Simulation summary

Calculations on ZrPd6Pt2 [No. 71] with EAM (force field) yield a mean atomic volume of 15.7 Å^3/atom.